First-principles data

Formula; Theory; Remark; Result
gas-phase reaction SiCl3(NEtMe) → SiCl2(NEtMe) + Cl; PBE0-D3(BJ); -; "ΔH_diss(298 K) of the bond 449.2 kJ mol⁻¹; ΔS of reaction at T = 298 K and p = 1 bar 142 J/(mol K)"
single Ti atom on unsupported graphene with a 5-7-7-5 Stone-Wales defect; RPBE on r2SCAN+rVV10 geometries; not checked against measurements; penetration barrier through the sheet from the landing site 3.18 eV